Simulation summary

MgRh$_2$Sn$_2$ (11$\bar{2}$0) (space group P$\bar{3}$m1, #164), sites: 2 by the study of adsorption in the RPA (on RPBE's orbitals and structures) → RPA energy of atop CO relative to its most stable non-atop site -0.41 eV